Computed values

| Crystal | System | Functional | Remark | Result |
|---|---|---|---|---|
| a-SiO2 (4.1 OH/nm²) | reaction O-H* + Hf(NMe2)4 → O-Hf(NMe2)3* + HNMe2 (Hf(NMe2)4 = tetrakis(dimethylamido)hafnium) at a full inhibitor layer of butylphosphonic acid (bound by BuPO3H2 + OH* → PC4H10O3* + H2O; 3.4 per nm²), less one molecule per cell,, 1.45 nm² cell, gas at 10 Pa | transition-state theory on rev-vdW-DF2//r2SCAN+rVV10 | not checked against measurements; a higher saddle may lie on the way; an unconfirmed saddle; one patch of a glass that a learned potential made; the separated products may be too high; the slab has a lower form; with estimated vibrations | log10 of the net rate per site in s⁻¹, ignoring competing reactions (150 °C) 1.4; log10 of the net rate per site in s⁻¹, ignoring competing reactions (250 °C) 0.0; log10 of the net rate per site in s⁻¹, ignoring competing reactions (350 °C) -0.8 |
| amorphous Si3N4 surface with 4.3 NH2 nm⁻² and 4.3 NH nm⁻² | reaction [C5H7O2]* + HfCl4 → Cl* + [C5H7O2]HfCl3 at a full inhibitor layer of acetylacetone (enol) (bound by Hacac + NH2* → C5H7O2* + NH3; 3.4 per nm²), less one molecule per cell,, 1.16 nm² cell, gas at 10 Pa | transition-state theory on ωB97M-V//r2SCAN+rVV10 | not checked against measurements; an unconfirmed saddle; its edge-sharing tetrahedra may be unusually reactive; one patch of a glass that a learned potential made; the separated products may be too high; the slab has a lower form; with estimated vibrations | log10 of the net rate per site in s⁻¹, ignoring competing reactions (150 °C) -10.8; log10 of the net rate per site in s⁻¹, ignoring competing reactions (250 °C) -6.4; log10 of the net rate per site in s⁻¹, ignoring competing reactions (350 °C) -5.2 |
| a-Al2O3 (7.2 OH/nm²) | reaction [C4H9O3P]H* + MoCl5 → [C4H9O3P]MoCl4* + HCl at a full inhibitor layer of butylphosphonic acid (bound by BuPO3H2 + OH* → PC4H10O3* + H2O; 5.4 per nm²), less one molecule per cell,, 1.11 nm² cell, gas at 10 Pa | transition-state theory on optB88-vdW//r2SCAN+rVV10 | not checked against measurements; a chelated product may be lower; from a constrained structure, not a true saddle; one patch of a glass that a learned potential made; the reference layer relaxed to a lower form; the slab has a lower form; the true top may be higher; with estimated vibrations | log10 of the net rate per site in s⁻¹, ignoring competing reactions (250 °C) 4.1; log10 of the net rate per site in s⁻¹, ignoring competing reactions (400 °C) 3.4; log10 of the net rate per site in s⁻¹, ignoring competing reactions (550 °C) 2.5 |
| pristine W(110) | reaction C5HF6O2* + H2O → Hhfac + OH* at a full inhibitor layer of hexafluoroacetylacetone (enol) (bound by Hhfac → C5HO2F6* + ½ H2; 2.0 per nm²), 1.48 nm² cell, gas at 10 Pa | transition-state theory on r2SCAN+rVV10 | this method missed its lab check on layers' densities and losses | log10 of the net rate per site in s⁻¹, ignoring competing reactions (150 °C) -29.3; log10 of the net rate per site in s⁻¹, ignoring competing reactions (250 °C) -21.5; log10 of the net rate per site in s⁻¹, ignoring competing reactions (350 °C) -16.8; log10 of the net rate per site in s⁻¹, ignoring competing reactions (450 °C) -13.4 |
| a-HfO2 (6.7 OH/nm²) | reaction [C4H9S]* + HfCp2Cl2 → Cl* + [C4H9S]Hf(C5H5)2Cl (HfCp2Cl2 = dichlorobis(cyclopentadienyl)hafnium) at a full inhibitor layer of butanethiol (bound by BuSH + OH* → C4H9S* + H2O; 3.3 per nm²), 1.19 nm² cell, gas at 10 Pa | transition-state theory on rev-vdW-DF2//r2SCAN+rVV10 | not checked against measurements; an unconfirmed saddle; one patch of a glass that a learned potential made; the separated products may be too high; with estimated vibrations | log10 of the net rate per site in s⁻¹, ignoring competing reactions (150 °C) -7.1; log10 of the net rate per site in s⁻¹, ignoring competing reactions (250 °C) -6.2; log10 of the net rate per site in s⁻¹, ignoring competing reactions (350 °C) -5.6 |
| pristine Ru(0001) | reaction HfCp(NMe2)3 → C11H22HfN3* + H* (by C-H scission; HfCp(NMe2)3 = (cyclopentadienyl)tris(dimethylamido)hafnium) at a full inhibitor layer of pyridine (bound by pyridine → pyridine*; 2.5 per nm²), 1.57 nm² cell, gas at 10 Pa | transition-state theory on r2SCAN+rVV10 | not checked against measurements; a product has no bond to the surface, and might desorb; an unconfirmed saddle; assumes that the H is carried off; with estimated vibrations | log10 of the net rate per site in s⁻¹, ignoring competing reactions (150 °C) -6.8; log10 of the net rate per site in s⁻¹, ignoring competing reactions (250 °C) -6.8; log10 of the net rate per site in s⁻¹, ignoring competing reactions (350 °C) -6.8 |